Formula & Space group & System & Functional & Remark & Result \\
\hline
wurtzite AlN & P63mc & Co on Al's site, charge -1, spin 3/2, about C3v symmetry, nucleus: N with 3 Al at 1.84 to 1.86 Å and 1 Co at 2.02 Å, 2.02 Å from the atom with the most spin, mean of 3 alike & HSE & - & principal component of A(¹⁴N) with the smallest absolute value 2.49 MHz; intermediate-magnitude principal value of the ¹⁴N hyperfine tensor 2.73 MHz; largest-magnitude principal value of the ¹⁴N hyperfine tensor 4.83 MHz; part of the ¹⁴N hyperfine constant a$_{iso}$ due to core-electron spin polarization -0.80 MHz \\
antimony-doped R3m InGaZnO$_4$ with a dopant concentration of 3.1×10²¹ cm⁻³ (25% of the zinc sites) & - & structure with Ga and Zn occupying different layers, periodically repeated neutral dopant, undoped r2SCAN lattice parameters, site symmetry 1, scalar-relativistic & LAK on r2SCAN geometries & not checked against measurements; the host is distorted throughout the cell; another form is close in energy, and other methods may prefer it; the valence band edge is ill-defined & theoretical band centre of the Sb s gap band above the VBM 0.930 eV; theoretical minimum energy of the Sb s in-gap band above the VBM 0.69 eV; theoretical energy of the top of the Sb s gap level above E$_v$ 1.09 eV; percentage occupation of the Sb s level in the gap 100 %; Sb s gap level, fraction on Sb 29 % \\
(001) facet of monoclinic-phase HfO$_2$, fluorinated to 7.6 bridging F per nm² & - & O atom (bonded to C) of intact adsorbed CO2, 0.95 nm⁻² coverage & r2SCAN ΔSCF on r2SCAN+rVV10 geometries & not checked against measurements; one of several forms of this termination; the surface is metastable, as it has a lower form; less sure, as electrons probably drifted into a level that the hole pulls down & O 1s core-electron binding energy shift (ΔCEBE) relative to O bound to C in an isolated CO$_2$ molecule -0.40 eV; final-state effect on the O 1s core-electron binding energy shift from O bonded to C in gaseous CO$_2$ -1.52 eV \\
aqueous half-reaction [As(C6H4O2)(OH)4]⁻ + 2 e⁻ ⇌ [AsO2(C6H4O2)]³⁻ + 2 H2O & - & ligand, in any protonation state: catecholate & r2SCAN-D4/SMD//B3LYP-D4 with no outer waters and a literature proton hydration energy & the same calculation in ωB97M-V/SMD missed its lab check; the method's mean absolute error on like measurements is 0.26 V & standard-state reduction potential referenced to SHE -0.97 V \\